Calculated properties

## rhombohedral Ca2Ir3Si [R-3m, #166]
vdW-DF results
density of states within about 0.4 eV of the Fermi energy: 0.628 states/eV per atom

## triclinic Ba2PN3 [P-1, #2]
MACE-MPA-0+D3(BJ) (machine-learned potential) results
bulk modulus K: 77 GPa

## monoclinic In2GaAlSb4 [Pm, #6], neutral vacant Sb site (site 5 of 8), 32-atom cell, from the pure elements
DFT (PBEsol) results
E_f: 1.90 eV

## monoclinic YMoN3 [P21/m, #11], (010) facet, 7.3 Å film
HISS results
calculated minimum direct energy gap: 2.877 eV

## Ti4ZnN2 [Cmcm], neutral Zn-on-Ti antisite (14-fold site), 42-atom cell
vdW-DF3-opt1 results
density of states within about 0.4 eV of the Fermi energy: 0.498 states/eV per atom

## hexagonal CsRbLa2O4 [P-6m2, #187], (11-20) facet, 9.3 Å film
DFT-LDA results
IP: 2.70 eV

## rhombohedral SrCaRhGa [R3m, #160], (11-20) facet, 4.3 Å film
DFT (PBEsol) results
workfunction: 2.69 eV

## NaBa3Ru2O9 [P-3m1], neutral Na interstitial, 30-atom cell
hybrid DFT (HSE06) results
density of states within about 0.4 eV of the Fermi energy: 0.294 states/eV per atom

## tetragonal MgHgSn2P4 [I-4, #82], As atom occupying a P lattice site, 1 in 16
vdW-DF-cx results
remark: doubtful: it includes the strain energy of another functional's geometry
substitutional energy: 0.00 eV

## half-Heusler TiNiSb, Sn atom occupying a Sb lattice site, 1 in 8
hybrid DFT (HSE06) results
density of states within about 0.4 eV of the Fermi energy: 0.621 states/eV per atom

## rhombohedral YPt2Al [R-3m, #166], (11-20) facet, 6.5 Å film
DFT (r2SCAN) results
workfunction: 4.07 eV

## monoclinic Hf7TaC6N2 [Cm, #8], neutral Ta on the Hf site (site 6 of 7), 48-atom cell, from the pure elements
PET-OMAD-S (machine-learned potential) results
E_f: 0.54 eV